Computed values

Compound, Functional, Distance to the nearest Au atom (at the step's foot) [Å], Bader charge (at the step's foot) [e], Magnitude of its Hirshfeld spin moment (at the step's foot) [μB]
Ag monomer at an A step (square microfacet) on Au(111), r²SCAN+rVV10, 2.73, 0.28, 0.00